Simulation summary

| formula | symmetry | system | functional | result |
|---|---|---|---|---|
| WSnS4 | Pmmn | sheet, 4 layers | r²SCAN+rVV10 | mean NN distance 2.444 Å; thickness between the outermost atoms 21.04 Å; average spacing between adjacent layers 5.979 Å |
| CaPdIn5 | P4/mmm | Sn on the In site (11-fold site), on 1 of 20 sublattice sites | r²SCAN | DOS within ~0.4 eV of E_F 0.359 states/eV per atom |
| MgGaAs | C2 | - | GGA-PBEsol | lowest zone-center optical phonon frequency (negative if imaginary) 46.51 1/cm |
| ordered In0.8Ga0.2P0.4As0.6 | P1 | Ge on the P site (next to 1 Ga and 3 In), on 1 of 6 sublattice sites | PET-OMAD-S+D3(BJ) (machine-learned potential) | substitutional energy 1.14 eV |
| K2Sn2S5 | C2/c | As on the S site (site 1 of 3), on 1 of 20 sublattice sites | GGA-PBEsol | cell spin magnetic moment 1 Bohr magnetons; maximum spin magnetic moment on a single atom 0.429 Bohr magnetons |
| orthorhombic MgGeN2 | Pna21 | V substituting for Mg, 1 in 8 | GGA-PBEsol | cell spin magnetic moment 2.926 Bohr magnetons; maximum spin magnetic moment on a single atom 1.974 Bohr magnetons |
| Ba3SrAs | R-3m | K on the Ba site, on 1 of 21 sublattice sites | PET-MAD-S 1.6 (machine-learned potential) | substitutional energy 0.81 eV |
| Ir4CuAl5 | P4/mmm | (1 1 0) facet, d_slab = 6.3 Å | SOGGA | WF 5.00 eV |